Computed values

## La2SnBr2 (P-3m1, #164)
vdW-DF-C09 results
shear modulus (Hill average): 13.48 GPa
Young's modulus (Hill average): 35.37 GPa
elastic constant C11: 68.63 GPa
elastic constant C12: 34.45 GPa
elastic constant C13: 32.88 GPa
elastic constant C33: 26.06 GPa

## Au5NiSb (P4/mmm, #123), at the lattice parameters of Au5NiAs
PET-OMat-S (machine-learned potential) results
shear modulus (Hill average): 27.79 GPa
Young's modulus (Hill average): 78.21 GPa
elastic constant C11: 172.1 GPa
elastic constant C12: 110.7 GPa
elastic constant C13: 132.2 GPa
elastic constant C33: 182.0 GPa

## RbNbS3 (Amm2)
PET-OMAD-S (machine-learned potential) results
shear modulus (Hill average): 19.33 GPa
Young's modulus (Hill average): 50.47 GPa
Poisson's ratio (Hill average): 0.305
longitudinal speed of sound in a polycrystal: 4.218 km/s
transverse speed of sound in a polycrystal: 2.233 km/s
elastic Debye temperature: 259.4 K

## YPd4Cu2Si (R-3m, #166)
PET-OMAD-S (machine-learned potential) results
shear modulus (Hill average): 27.76 GPa
Young's modulus (Hill average): 78.02 GPa
elastic constant C11: 211.0 GPa
elastic constant C12: 134.0 GPa
elastic constant C13: 106.6 GPa
elastic constant C33: 151.2 GPa

## CuInSn2O6 (R3, #146)
MACE-MPA-0 (machine-learned potential) results
shear modulus (Hill average): 45.85 GPa
Young's modulus (Hill average): 121.2 GPa
elastic constant C11: 236.6 GPa
elastic constant C12: 122.5 GPa
elastic constant C13: 65.67 GPa
elastic constant C33: 122.0 GPa

## Ti3Ga2 (P4/mbm, #127)
PET-OMAD-S (machine-learned potential) results
shear modulus (Hill average): 73.09 GPa
Young's modulus (Hill average): 182.0 GPa
elastic constant C11: 217.6 GPa
elastic constant C12: 59.50 GPa
elastic constant C13: 92.86 GPa
elastic constant C33: 149.8 GPa

## K3Ag2AuAs2 (P21/m, #11)
PET-OMat-S (machine-learned potential) results
shear modulus (Hill average): 8.52 GPa
Young's modulus (Hill average): 22.59 GPa
highest zone-centre vibration of the computed cell: 224.4 cm⁻¹
energy relative to the C2/m order: 3.752 meV/atom
Poisson's ratio (Hill average): 0.326
longitudinal speed of sound in a polycrystal: 2.603 km/s

## Mo5Cr3 (Cmmm, #65)
MACE-MPA-0 (machine-learned potential) results
shear modulus (Hill average): 114.3 GPa
Young's modulus (Hill average): 306.3 GPa
Poisson's ratio (Hill average): 0.340
longitudinal speed of sound in a polycrystal: 7.136 km/s
transverse speed of sound in a polycrystal: 3.511 km/s
elastic Debye temperature: 484.3 K

## Cs2PdO2 (Immm, #71)
SevenNet-l3i5+D3(BJ) (machine-learned potential) results
shear modulus (Hill average): 23.19 GPa
Young's modulus (Hill average): 61.35 GPa
Poisson's ratio (Hill average): 0.323
longitudinal speed of sound in a polycrystal: 3.705 km/s
transverse speed of sound in a polycrystal: 1.896 km/s
elastic Debye temperature: 229.9 K

## Hf4NbCN4 (R3m, #160)
MACE-MPA-0 (machine-learned potential) results
shear modulus (Hill average): 143.0 GPa
Young's modulus (Hill average): 365.9 GPa
elastic constant C11: 456.7 GPa
elastic constant C12: 179.4 GPa
elastic constant C13: 192.9 GPa
elastic constant C33: 442.8 GPa

## Cd2NiO3 (P-3m1, #164)
SevenNet-l3i5 (machine-learned potential) results
shear modulus (Hill average): 46.09 GPa
Young's modulus (Hill average): 126.2 GPa
elastic constant C11: 213.8 GPa
elastic constant C12: 128.7 GPa
elastic constant C13: 128.6 GPa
elastic constant C33: 256.9 GPa

## AgAl2Se4 (P-42m, #111), at the lattice parameters of AgAl2Te4
MACE-MPA-0 (machine-learned potential) results
shear modulus (Hill average): 13.12 GPa
Young's modulus (Hill average): 31.13 GPa
elastic constant C11: 30.88 GPa
elastic constant C12: 11.66 GPa
elastic constant C13: 9.60 GPa
elastic constant C33: 26.01 GPa

## Y3RuPb3Ge2 (P-62m, #189)
PET-MAD-S 1.6 (machine-learned potential) results
shear modulus (Hill average): 26.53 GPa
Young's modulus (Hill average): 71.32 GPa
elastic constant C11: 104.8 GPa
elastic constant C12: 69.52 GPa
elastic constant C13: 51.39 GPa
elastic constant C33: 132.4 GPa

## Ru3PtNi2 (P3m1, #156)
SevenNet-l3i5 (machine-learned potential) results
shear modulus (Hill average): 72.00 GPa
Young's modulus (Hill average): 196.6 GPa
elastic constant C11: 381.0 GPa
elastic constant C12: 238.6 GPa
elastic constant C13: 154.2 GPa
elastic constant C33: 350.8 GPa

## SnSi3O8 (C2)
MACE-MPA-0 (machine-learned potential) results
shear modulus (Hill average): 22.08 GPa
Young's modulus (Hill average): 53.22 GPa
Poisson's ratio (Hill average): 0.205
longitudinal speed of sound in a polycrystal: 4.696 km/s
transverse speed of sound in a polycrystal: 2.860 km/s
elastic Debye temperature: 366.1 K

## Sr2Co3O5 (Immm, #71)
MACE-MPA-0 (machine-learned potential) results
shear modulus (Hill average): 48.97 GPa
Young's modulus (Hill average): 124.0 GPa
Poisson's ratio (Hill average): 0.267
longitudinal speed of sound in a polycrystal: 5.329 km/s
transverse speed of sound in a polycrystal: 3.007 km/s
elastic Debye temperature: 420.9 K

## KAg2AsCl6 (R-3, #148)
PET-MAD-S 1.6 (machine-learned potential) results
shear modulus (Hill average): 6.75 GPa
Young's modulus (Hill average): 17.82 GPa
Poisson's ratio (Hill average): 0.321
longitudinal speed of sound in a polycrystal: 2.857 km/s
transverse speed of sound in a polycrystal: 1.468 km/s
elastic Debye temperature: 159.8 K

## ordered HgS0.25Se0.25Te0.5 (I-4, #82)
MACE-MPA-0 (machine-learned potential) results
shear modulus (Hill average): 13.19 GPa
Young's modulus (Hill average): 35.37 GPa
elastic constant C11: 46.74 GPa
elastic constant C12: 31.94 GPa
elastic constant C13: 32.18 GPa
elastic constant C33: 47.25 GPa

## In2S2Se (R-3m, #166)
PET-MAD-S 1.6+D3(BJ) (machine-learned potential) results
shear modulus (Hill average): 21.75 GPa
Young's modulus (Hill average): 55.63 GPa
elastic constant C11: 114.2 GPa
elastic constant C12: 44.76 GPa
elastic constant C13: 19.10 GPa
elastic constant C33: 41.65 GPa

## delafossite ScCuO2 (R-3m, #166)
GGA-PBEsol results
shear modulus (Hill average): 46.01 GPa
Young's modulus (Hill average): 125.1 GPa
elastic constant C11: 217.1 GPa
elastic constant C12: 71.86 GPa
elastic constant C13: 108.6 GPa

## InAl2As2Sb (Cm)
PET-OMAD-S (machine-learned potential) results
shear modulus (Hill average): 28.64 GPa
Young's modulus (Hill average): 73.44 GPa
Poisson's ratio (Hill average): 0.282
Vickers hardness (empirical estimate): 4.324 GPa
longitudinal speed of sound in a polycrystal: 4.529 km/s
transverse speed of sound in a polycrystal: 2.495 km/s

## BaAgZn2 (R-3m, #166)
PET-OMat-S (machine-learned potential) results
shear modulus (Hill average): 11.61 GPa
Young's modulus (Hill average): 31.50 GPa
elastic constant C11: 75.48 GPa
elastic constant C12: 41.72 GPa
elastic constant C13: 11.87 GPa
elastic constant C33: 59.02 GPa

## Co2FeNi6 (C2/m)
EAM (force field) results
shear modulus (Hill average): 73.63 GPa
Young's modulus (Hill average): 193.3 GPa
Poisson's ratio (Hill average): 0.313
longitudinal speed of sound in a polycrystal: 5.541 km/s
transverse speed of sound in a polycrystal: 2.892 km/s
elastic Debye temperature: 432.9 K

## H2Zn2O3 (P-3m1, #164)
rev-vdW-DF2 results
shear modulus (Hill average): 29.42 GPa
Young's modulus (Hill average): 77.13 GPa
elastic constant C11: 168.2 GPa
elastic constant C12: 80.30 GPa
elastic constant C13: 21.71 GPa

## FeCu9Zn2 (P4/mmm)
PET-OMat-S (machine-learned potential) results
shear modulus (Hill average): 42.09 GPa
Young's modulus (Hill average): 114.1 GPa
elastic constant C11: 162.0 GPa
elastic constant C12: 111.5 GPa
elastic constant C13: 120.3 GPa
elastic constant C33: 154.1 GPa

## Zr5Si2C3 (R-3m, #166), at the lattice parameters of Zr5Ga2C3
PET-MAD-S 1.6 (machine-learned potential) results
shear modulus (Hill average): 96.76 GPa
Young's modulus (Hill average): 233.9 GPa
elastic constant C11: 256.3 GPa
elastic constant C12: 74.75 GPa
elastic constant C13: 73.74 GPa
elastic constant C33: 247.6 GPa

## MoPtCo (P21/m, #11)
MACE-MPA-0 (machine-learned potential) results
shear modulus (Hill average): 106.2 GPa
Young's modulus (Hill average): 279.4 GPa
Poisson's ratio (Hill average): 0.316
longitudinal speed of sound in a polycrystal: 5.304 km/s
transverse speed of sound in a polycrystal: 2.751 km/s
elastic Debye temperature: 382.1 K

## ordered Sr2InZn3Sn1.5Ge2.5 (Fmm2, #42)
PET-MAD-S 1.6 (machine-learned potential) results
shear modulus (Hill average): 14.71 GPa
Young's modulus (Hill average): 40.39 GPa
Poisson's ratio (Hill average): 0.373
longitudinal speed of sound in a polycrystal: 3.460 km/s
transverse speed of sound in a polycrystal: 1.555 km/s
elastic Debye temperature: 183.4 K

## BaTiO3 (Pm-3m), on the lattice of BaTaO3
PET-MAD-S 1.6 (machine-learned potential) results
shear modulus (Hill average): 93.44 GPa
Young's modulus (Hill average): 226.0 GPa
elastic constant C11: 226.4 GPa
elastic constant C12: 81.28 GPa
elastic constant C44: 110.7 GPa
Poisson's ratio (Hill average): 0.209
expt.: unstrained BaTiO3 (P4mm): Poisson's ratio 0.34 (296 K); unstrained BaTiO3 (cubic, Pm-3m): Young's modulus 120 GPa (ceramic, above Tc), C11 214 GPa, C12 140 GPa, C44 119 GPa; unstrained BaTiO3 (tetragonal, P4mm): shear modulus 67 GPa (polycrystal, 293 K)

## CoPt3Al12 (P4/mmm, #123)
PET-OMat-S (machine-learned potential) results
shear modulus (Hill average): 35.87 GPa
Young's modulus (Hill average): 98.96 GPa
elastic constant C11: 219.9 GPa
elastic constant C12: 94.87 GPa
elastic constant C13: 96.52 GPa
elastic constant C33: 214.8 GPa

## Fr3RbCu4 (Pmmm)
r²SCAN results
shear modulus (Hill average): 6.23 GPa
Young's modulus (Hill average): 15.30 GPa
Poisson's ratio (Hill average): 0.228
longitudinal speed of sound in a polycrystal: 1.839 km/s
transverse speed of sound in a polycrystal: 1.092 km/s
elastic Debye temperature: 105.2 K

## Nb2PtNi3 (Pmm2, #25)
PET-OMat-S (machine-learned potential) results
shear modulus (Hill average): 79.47 GPa
Young's modulus (Hill average): 211.1 GPa
Poisson's ratio (Hill average): 0.328
longitudinal speed of sound in a polycrystal: 5.306 km/s
transverse speed of sound in a polycrystal: 2.683 km/s
elastic Debye temperature: 371.9 K